Calculated properties

[r2SCAN-L] AgPd (P6̄m2, no. 187): density of states within about 0.2 eV of the Fermi level = 0.478 states/eV per atom, mean Fermi velocity = 6.282 10⁵ m/s
[WC] LaNiSb(112̄0) (P6₃/mmc, no. 194), 10.9 Å thick film: density of states within about 0.2 eV of the Fermi level = 0.340 states/eV per atom